{"formula": "one adsorbed Ta atom on a (0001)-oriented Ru substrate compressed by 3% along both in-plane directions", "xc": "transition-state theory on RPBE with r2SCAN+rVV10's prefactor", "remark": "not checked against measurements", "rate per path of hopping in the easiest direction (25 °C) [s⁻¹]": 16000, "rate per path of hopping in the easiest direction (100 °C) [s⁻¹]": 680000, "rate per path of hopping in the easiest direction (250 °C) [s⁻¹]": 4.9e+07, "rate per path of hopping in the easiest direction (400 °C) [s⁻¹]": 5.3e+08}
{"formula": "lone Sb adatom on TiN(111) with a complete NH adlayer where the next N atoms would sit", "xc": "transition-state theory on RPBE", "remark": "the same calculation in r2SCAN+rVV10 missed its lab check on barriers; it may desorb before it hops; it has partly or wholly broken a bond of the surface; an idealized termination; the prefactor is assumed, and may be tenfold off", "rate per path of hopping in the easiest direction (25 °C) [s⁻¹]": 0.24, "rate per path of hopping in the easiest direction (100 °C) [s⁻¹]": 150, "rate per path of hopping in the easiest direction (250 °C) [s⁻¹]": 250000, "rate per path of hopping in the easiest direction (400 °C) [s⁻¹]": 1.6e+07}